Computed values

rock salt NaI, uniaxial [111] strain of -4.5%, laterally clamped
functional: DFT-r2SCAN
calculated minimum direct band gap: 4.439 eV
measured: unstrained NaI (Fm-3m): band gap 5.9 eV

HgPbS2 (space group I4/mcm, no. 140)
functional: PET-OMAD-S (machine-learned potential)
E_f: -0.25 eV/atom

8H-SiC (space group P63mc), +0.5% uniaxial strain along [1-100]
functional: DFT-PBE
mean transverse normal strain: -0.070 %

BiSbSTe2 (space group Pm)
functional: MACE-MPA-0 (machine-learned potential)
E_f: -0.22 eV/atom